Formula; System; Theory; Remark; net atomic charge of O from Bader analysis [e]
oxygen interstitial in a TiN(001)/amorphous ZrO₂/TiN(001) sandwich with 5.2 additional oxygen atoms per nm²; electrode side of interface 1, 2.3 Å from the interface, 8.6×10¹³ /cm²; LAK; "one site in one model; the defect moves or rebonds away from this site"; -1.43
O on N's site in a stack of monoclinic HfO2(010) between TiN(001) electrodes with 3.7 more O per nm²; electrode termination layer at interface 1, number of Ti neighbours = 5, sheet density 9.4×10¹³/cm²; DFT (PBEsol); one site in one model; -1.32